{"compound": "PbTe", "space_group": "Fm-3m", "system": "cleavage on the (111) plane, cut between atomic planes 1.89 Å apart, with Te outermost on one side and Pb on the other", "method": "DFT (r2SCAN)", "unrelaxed E_sep (opening δ = 1.05 Å) [J/m^2]": 0.750, "unrelaxed E_sep (opening δ = 1.4 Å) [J/m^2]": 1.085, "unrelaxed E_sep (opening δ = 1.9 Å) [J/m^2]": 1.467, "unrelaxed E_sep (opening δ = 2.6 Å) [J/m^2]": 1.773, "unrelaxed E_sep (opening δ = 3.6 Å) [J/m^2]": 1.950}